{"formula": "delafossite PdCoO2", "sg": "R-3m", "xc": "optB88-vdW", "volume [A^3/atom]": 10.6}